Simulation summary

Q: What does DFT-PBEsol give for Nb2AsP in Imm2 (remark: doubtful)?
A: The density of states within about 0.2 eV of the Fermi energy is 0.174 states/eV per atom and the mean Fermi velocity ⟨vF⟩ is 3.135 10⁵ m/s.

Q: What does DFT-PBEsol give for P substituting for C (next to 4 Si) in WSiC2 in P3m1 (under -0.5% of biaxial strain in the (0001) plane (on the ordered crystal's own axes), 1 in 16)?
A: The a-axis length is 3.077 angstrom, the c lattice constant is 11.29 angstrom, the average distance from the impurity site to the 4 nearest atoms is 2.183 angstrom and the change in average atomic volume is 1.548 %.

Q: What does HSEsol give for the point defect N_C (next to 1 Si) in PbSiC2 in No. 156 (25% N substitution) (remark: doubtful: the step to a band edge, which was taken from another method's bands, may not hold here)?
A: The calculated occupied-unoccupied gap is 0.000 eV.

Q: What does DFT-PBE give for a (1 0 0)-oriented ordered Si1.5Ge0.5C surface in No. 44 (t_film = 7.8 Å)?
A: The valence band maximum below the vacuum level is 5.2 eV.

Q: What does DFT-PBEsol give for a (11-20)-oriented AgCo surface in No. 187 (t_film = 9.3 Å)?
A: The net spin moment is 0.9 Bohr magnetons per atom.

Task: estimate the DFT-PBEsol result for a (100) slab of IrTiO4 (t_film ≈ 10 Å, surface ∥ parent {110}_tet).
Answer: density of states within about 0.2 eV of the Fermi energy 0.619 states/eV per atom

Q: What does DFT-PBEsol give for Co2Fe in No. 164?
A: The a-axis length is 2.468 angstrom, the c lattice constant is 6.082 angstrom, the volumetric mass density is 8.992 g/cm^3, the nearest-neighbor distance averaged over all atoms is 2.446 angstrom and the minimum interatomic distance is 2.436 angstrom.

Q: What does DFT-r2SCAN give for NiFe2Ru in No. 123 (remark: doubtful: the average over energy may be far from the value at the Fermi level itself, and can even change the other way)?
A: The density of states within about 0.4 eV of the Fermi energy is 1.059 states/eV per atom and the spin polarisation of the electronic states near the Fermi level is -21.03 %.

Q: What does DFT-r2SCAN give for the (010) surface of In3GaAs2Sb2 in Cm (6.6 Å film)?
A: The calculated Eg^dir is 0.762 eV.

Task: estimate the DFT-PBEsol result for Nb4Ta2O15 in No. 8.
Answer: heat of formation -2.8 eV per atom

Q: What does SCAN give for zinc-blende cadmium selenide in No. 216?
A: The calculated band-gap energy is 0.9 eV.
In experiments on it, the band gap is 1.7 eV (zincblende, 300 K).

Q: What does DFT-PBEsol give for Si substituting for In in chalcopyrite CuInS2 in I-42d (25% Si)?
A: The calculated occupied-unoccupied gap is 0.000 eV.

Task: estimate the HSE06@PBE result for a sheet of MgBrI in P3m1 (2 layers).
Answer: calculated band-gap energy 4.3 eV

Q: What does DFT-r2SCAN give for Al2NiRu in No. 123?
A: The frequency of the lowest Γ-point optical mode (negative values denote imaginary frequencies) is 169.6 cm⁻¹.

Q: What does MACE-MPA-0 (machine-learned potential) give for Zn6S2SeTe3 in P3m1?
A: The bulk modulus is 47 GPa.

Task: estimate the DFT-HSE06 result for a (0 0 1)-oriented rock-salt lead telluride surface (t_film = 13.1 Å).
Answer: valence band maximum below the vacuum level 5.0 eV
Experiment gives PbTe (Fm-3m) an ionisation energy of 5 eV (photoemission threshold).